Computed values

Crystal, Symmetry, Functional, States at Fermi level with spin-orbit coupling [per eV per atom]
Au2InGaTe4, I-42m, r2SCAN+rVV10, 0.03
Mg2RhAu4, I4/mmm, r2SCAN, 0.35